Computed values

* orthorhombic MgSiN2, (100) slab: r2SCAN+rVV10 ionization potential (IP) 4.94 eV
* ErZnAsO [P4/nmm], (102) surface: r2SCAN+rVV10 (remark: 4f levels left out) ionization potential (IP) 3.91 eV
* HfZr2N4 [Pnma], (100) slab: r²SCAN ionization potential (IP) 5.46 eV
* SnH6S2Cl6 [P213], (110) slab: r2SCAN+rVV10 ionization potential (IP) 7.74 eV
* S [R-3], (10-11) slab: r2SCAN+rVV10 ionization potential (IP) 5.91 eV
* NiAs2O4 [P42/mbc], (110) slab: r2SCAN+U ionization potential (IP) 6.25 eV
* Na2Mn3O7 [P-1], (1-10) slab: r2SCAN+U ionization potential (IP) 3.22 eV
* Ca(OH)Cl [P63mc], (10-10) slab: r2SCAN+rVV10 ionization potential (IP) 6.93 eV
* CdZnTe2 [I-42d], (110) slab: r2SCAN+rVV10 ionization potential (IP) 5.48 eV
* SnB2O3F2 [P31m], (10-10) slab: r2SCAN+rVV10 ionization potential (IP) 6.60 eV
* n = 2 Ruddlesden–Popper Sr3Ti2O7, (001) slab: r²SCAN ionization potential (IP) 4.03 eV
* Ca2HgZnS4 [I-42m], (101) slab: r2SCAN+rVV10 ionization potential (IP) 5.77 eV
* CsLaTe2 [R-3m], (10-14) slab: r2SCAN+rVV10 ionization potential (IP) 4.61 eV
* RbCd4P3 [P4/mmm], (001) surface: r2SCAN+rVV10 ionization potential (IP) 2.37 eV
* weberite-type La3TaO7 [Cmcm], (101) slab: r²SCAN ionization potential (IP) 5.89 eV
* Sn2MoO6 [P42/mnm], (001) slab: r²SCAN ionization potential (IP) 4.07 eV